PET-MAD-S 1.6 (machine-learned potential) gives HfCdMg2 [P4/mmm] a C44 of 51.65 GPa and a polycrystalline Poisson's ratio ν (Hill average) of 0.324.

MACE-MPA-0 (machine-learned potential) gives Ni₅TiSc₄ [P4/mmm, #123] a C44 of 40.98 GPa, a polycrystalline Poisson's ratio ν (Hill average) of 0.331, a longitudinal wave velocity of the polycrystalline aggregate of 5.499 km s⁻¹, a polycrystalline transverse sound velocity of 2.766 km s⁻¹ and a Debye temperature derived from elastic moduli of 370.0 K.

SevenNet-l3i5 (machine-learned potential) gives NaKRbAs [P6₃mc, #186] (lattice parameters set to RbKNaSb values) a C44 of 7.27 GPa, a polycrystalline Poisson's ratio ν (Hill average) of 0.273, a longitudinal wave velocity of the polycrystalline aggregate of 2.692 km s⁻¹, a polycrystalline transverse sound velocity of 1.505 km s⁻¹ and a Debye temperature derived from elastic moduli of 145.7 K.

MACE-MPA-0 (machine-learned potential) gives AlFe₄VSi₂ [R3̄m, #166] (ordered R3̄m structure with 50% unlike-atom pairs) a C44 of 120.5 GPa, an ω_max(Γ) of the simulation cell of 373.2 cm⁻¹, an energy difference ΔE with respect to the R3̄m arrangement having 100% dissimilar-atom pairs of 10.10 meV/atom, a polycrystalline Poisson's ratio ν (Hill average) of 0.289, a longitudinal wave velocity of the polycrystalline aggregate of 7.959 km s⁻¹ and a polycrystalline transverse sound velocity of 4.336 km s⁻¹.